[HSE06] BeAu2GeO4 [I-4] (remark: doubtful): calculated energy band gap = 0.49 eV
[LDA] GaInN2 [Pmc21]: mean atomic volume = 13.1 Å3/atom